Simulation summary

CoRhYP2 in I-4m2, tetragonal | SevenNet-0 (machine-learned potential) (remark: not the ground state; without LO-TO splitting) | ω_max(Γ): 360 cm⁻¹
Au2In2PdSb in R3m | AM05 | computed bandgap energy: 0.00 eV
TaIrAuNi in I-4m2 | DFT-PBEsol | C13: 209.0 GPa | C33: 402.2 GPa | C44: 132.1 GPa | Poisson's ratio (Voigt–Reuss–Hill average): 0.317 | longitudinal wave velocity of the polycrystalline aggregate: 4.824 km s⁻¹ | S-wave velocity of the polycrystalline material: 2.498 km s⁻¹
Zn2CdSeTe2 in I-4m2, tetragonal | PET-OMAD-S (machine-learned potential) | ΔE_f: -0.45 eV/atom
Ag2HgGeTe4 in I-4 | r2SCAN+D3(BJ)+SOC | volume: 31.7 Å³ per atom
TiTaCu in P4/nmm, on the lattice of TiWCu | DFT-PBEsol | ρ_ab (phonon-limited, 300 K): 15.78 μΩ cm | phonon-limited electrical resistivity ρ_c at room temperature: 48.30 μΩ cm | λ: 0.565 | electronic mean free path at room temperature: 3.887 nm
GaHf3 in Pm-3n, cubic | DFT-PBEsol | mean density of states in a window of roughly ±0.2 eV centred on E_F: 0.866 states/eV per atom | shear modulus (VRH average): 67.27 GPa | Young's modulus E in the Hill approximation: 170.1 GPa | C11: 242.8 GPa | C12: 59.24 GPa | C44: 54.54 GPa
Mg4ZnTe5 in R3m | DFT-r2SCAN | ΔE_f: -0.95 eV/atom